Calculations on HgAl4As4S (space group R3m) with DFT-PBEsol yield an electron band mass of 0.11 m_e.